DFT results

Q: What does SevenNet-l3i5 (machine-learned potential) give for Sc4CS3 (space group I4/mmm)?
A: The shear modulus (VRH average) is 62.92 GPa, the isotropic Young's modulus in the Voigt–Reuss–Hill (VRH) scheme is 156.7 GPa, the elastic modulus C11 is 240.3 GPa, the elastic modulus C12 is 49.26 GPa, the elastic modulus C13 is 43.92 GPa and the elastic modulus C33 is 178.4 GPa.